Computed values

DFT-PBEsol gives MgOsYLu (F4̄3m) (-0.8% uniaxial strain parallel to [110]) a mean atomic volume of 20.6 A^3/atom.